- Ge₄O₉Sn [C2, monoclinic]: r2SCAN calculated direct band gap 3.994 eV
- CsFr₃H₄Pt₂ [Amm2, orthorhombic], (100)-plane biaxial strain: +1.5%: r²SCAN-L average volume per atom 28.1 Å³ per atom
- Cr₃Ti [Immm, orthorhombic]: PBEsol (remark: without LO-TO splitting) highest Γ-point phonon frequency 355 cm^-1
- Li2O [Fm-3m], -4.5% biaxial strain in the (110) plane, other dimensions held: r2SCAN calculated bandgap 5.79 eV; vs measured: unstrained Li2O (Fm-3m): band gap 8.0 eV (single crystal)
- GeC [R-3m]: PBEsol on HSE06 bands + SOC basal-plane electron mobility at 300 K 424.5 cm² V⁻¹ s⁻¹, electron mobility μ_e normal to the strain plane at 300 K 424.5 cm² V⁻¹ s⁻¹
- NiAgAl2 [R3m]: PET-OMat-S (machine-learned potential) (remark: without LO-TO splitting) highest Γ-point phonon frequency 345 cm^-1
- Al₃GaInSb₅ [Imm2, orthorhombic]: PBEsol lowest zone-center optical phonon frequency (negative if imaginary) 37.71 cm^-1
- Br₆Li₂Mo [R-3, rhombohedral]: HSE06 (remark: doubtful) calculated bandgap 0.94 eV
- Cd₂Li₂PSb [R3m, rhombohedral]: LDA formation energy from the elements -0.41 eV/atom
- LiNaSe₂Zn [P3m1, trigonal]: MACE-MPA-0 (machine-learned potential) shear modulus (VRH average) 17.44 GPa, polycrystalline Young's modulus (Hill) 44.27 GPa, C11 66.24 GPa, C12 23.00 GPa, C13 15.36 GPa, C33 51.38 GPa
- MoSnTi₂ [P4/mmm, tetragonal]: HSE06 average volume per atom 17.1 Å³ per atom
- Lu₃S₈Y [P1, triclinic]: vdW-DF-C09 (remark: doubtful: it includes the strain energy of another functional's geometry) formation energy from the elements -2.06 eV/atom
- AuC2N3 [Cmcm], -2.4% biaxial strain in the (001) plane: r²SCAN+D3(BJ) (remark: without LO-TO splitting) highest Γ-point phonon frequency 2440 cm^-1
- O₂PbTiZr [Cmcm, orthorhombic]: PBEsol electronic density of states near the Fermi level (within about 0.4 eV) 0.612 states/eV per atom, degree of spin polarisation around E_F 24.74 %, maximum spin magnetic moment on a single atom 0.433 Bohr magnetons
- Cd₃S₃TeZn [Pm, monoclinic]: r2SCAN average volume per atom 26.1 Å³ per atom
- CsLaSeTe [R3m, rhombohedral]: r2SCAN theoretical density 4.950 g/cm³, mean nearest-neighbour (NN) spacing 3.268 Å, lattice parameter a 4.601 Å, c-axis lattice parameter 26.26 Å, mean distance between the lanthanum site and the 6 closest atoms 3.155 Å